First-principles data

Q: What does r²SCAN give for tetragonal MoSi (No. 129)?
A: The average DOS within approximately ±0.2 eV of the Fermi level is 0.328 states/eV per atom, the shear modulus (VRH average) is 158.3 GPa, the Young's modulus E in the Hill approximation is 387.2 GPa, the elastic tensor component C11 is 361.3 GPa, the elastic tensor component C12 is 148.8 GPa and the elastic tensor component C13 is 163.3 GPa.

Task: estimate the BEEF-vdW result for Hf2Si (I4/mcm) (-1.2% biaxial strain in the (001) plane) (remark: without LO-TO splitting).
Answer: ω_max(Γ) 355 cm⁻¹

Q: What does r2SCAN+D4 give for rhombohedral Al5P3As2 (No. 160)?
A: The CBM effective mass is 0.32 m_e.

Task: estimate the HSE result for hexagonal Sc2CS (No. 194).
Answer: heat of formation -1.54 eV per atom

Task: estimate the PET-MAD-S 1.6 (machine-learned potential) result for cubic Rb2LuInI6 (No. 225).
Answer: max. Γ phonon freq. (computed cell) 128.5 cm⁻¹

Task: estimate the HSE06+D3(BJ) result for trigonal ZrPtSe3Te (No. 156).
Answer: minimum optical phonon frequency ω_min at the Γ point (imaginary modes negative) 37.28 cm⁻¹

Q: What does HSE give for orthorhombic ZrPd3Au2 (No. 65) (+2% biaxial strain in the (001) plane)?
A: The calculated energy band gap is 0.00 eV.

Q: What does r²SCAN give for CdMg2S2Se (R3m) (at 8 GPa)?
A: The minimum optical phonon frequency ω_min at the Γ point (imaginary modes negative) is 27.32 cm⁻¹.